transition-state theory on optB88-vdW//r2SCAN+rVV10 (no better than guessing on published processes) gives the initial uptake of bis(ethylbenzene)molybdenum with no inhibitor on bare Cu(111) vs. a-SiO2 (4.1 OH/nm²) (precursor at 10 Pa) (remark: r2SCAN+rVV10 missed its lab check on sticking probabilities; first steps on ideal surfaces, not a film's selectivity; one patch of a glass that a learned potential made; the limits are for a further step that takes 1 s or no time; the slab has a lower form; this approach missed its lab check on selectivity; uptake on Cu(111) is rough; uptake on SiO2 is rough) a lower limit of log10 of the uptake rate on Cu(111) over that on SiO2 (150 °C) of 0.0, a lower limit of log10 of the uptake rate on Cu(111) over that on SiO2 (250 °C) of -3.0, a lower limit of log10 of the uptake rate on Cu(111) over that on SiO2 (350 °C) of -2.3, a upper limit of log10 of the uptake rate on Cu(111) over that on SiO2 (150 °C) of 3.2, a upper limit of log10 of the uptake rate on Cu(111) over that on SiO2 (250 °C) of 6.3 and a upper limit of log10 of the uptake rate on Cu(111) over that on SiO2 (350 °C) of 3.6.